DFT results

Q: What does DFT (r2SCAN) give for K3CaHP2O8 (C2/m)?
A: The unit cell dimension a is 9.880 Å, the b-axis lattice constant is 5.725 Å and the lattice parameter c is 7.398 Å.

Task: estimate the DFT (r2SCAN) result for aluminum substituting for silicon (Al_{Si}) in Hf2IrSi2 (C2/m) (1 in 12).
Answer: unit cell dimension a 8.816 Å, b-axis lattice constant 8.841 Å, lattice parameter c 4.171 Å, mean dopant–neighbour distance over the 9 closest atoms 2.693 Å and atomic volume change ΔΩ/Ω0 0.664 %